With DFT (r2SCAN), we obtain for cubic SnRuGe [F-43m] a D(E) averaged from about 0.2 eV below to about 0.2 eV above EF of 0.777 states/eV per atom, an average vF of 4.916 10⁵ m/s, a polarization-averaged intraband plasma energy of 5.526 eV and an orientationally averaged ρλ figure of merit of 9.104 10⁻¹⁶ Ω m².
Calculations on tetragonal GeSe2 [P4_2/mnm] with vdW-DF-C09 yield a D(E) averaged from about 0.2 eV below to about 0.2 eV above EF of 0.555 states/eV per atom.
Calculations on hexagonal CaCo3SnGe [P-6m2] (in the CaRh3SnGe lattice) with mBEEF yield a D(E) averaged from about 0.2 eV below to about 0.2 eV above EF of 0.614 states/eV per atom and a maximum atom-resolved spin moment of 1.596 μ_B.
Calculations on orthorhombic ordered Si0.5Ge0.125Sn0.375 [Pmm2] (biaxial ε∥ = +1.6%, (010) plane) with DFT (r2SCAN) yield a D(E) averaged from about 0.2 eV below to about 0.2 eV above EF of 0.026 states/eV per atom, a strain energy per atom of 6.072 meV atom⁻¹ and a mean in-plane stress σ∥ (positive = tensile) of 2.310 GPa.